{"formula": "Rb2PbO3", "sg": "Cmcm", "xc": "HSE06@PBE", "theoretical smallest valence-to-conduction band gap at the same k-point [eV]": 2.823}